Calculated properties

DFT-r2SCAN predicts that scandium manganese phosphide (ScMnP) in P4/nmm, #129 has a magnetic moment of 1.00 μB per atom.

r2SCAN+rVV10 predicts that a (0 0 1)-oriented surface of copper indium hafnium sulfide (CuInHfS₄) in Imma, #74 has a surface energy of 0.71 J/m².

r2SCAN+rVV10 gives Sc9Bi5O5 in P-1 a density of 6.88 g/cm³, an energy above competing phases of 27 meV/atom, a cohesive energy of 5.57 eV/atom and a states at Fermi level of 0.31 per eV per atom.

GW (G0W0 from r2SCAN) gives rhombohedral AlNdO₃ (start: r²SCAN) (remark: 4f levels left out) a calculated band gap of 6.65 eV.